With r2SCAN meta-GGA, we obtain for CdSe in F-43m, no. 216 (on the lattice of CdS) a mean nearest-neighbour (NN) spacing of 2.542 angstrom and an average Se-site bond length (4 nearest neighbors) of 2.542 angstrom. With DFT (PBEsol), we obtain for anatase TiO2 in I41/amd (+3% shear strain between [110] and [001]) a mean nearest-neighbour (NN) spacing of 1.928 angstrom, a minimum distance from O to its nearest neighbors of 1.928 angstrom and a distance from O to its farthest first-shell neighbor of 1.985 angstrom. With DFT (PBEsol), we obtain for CsSnI3 in Pm-3m (on the lattice of CsGeI3) a mean nearest-neighbour (NN) spacing of 3.160 angstrom and an average Sn-site bond length (6 nearest neighbors) of 2.918 angstrom. Calculations on NbTaC2 in Cm, no. 8 (-4.5% uniaxial strain along [100], other dimensions held) with DFT (PBE) yield a mean nearest-neighbour (NN) spacing of 2.198 angstrom, a minimum distance from C to its nearest neighbors of 2.190 angstrom and a distance from C to its farthest first-shell neighbor of 2.233 angstrom.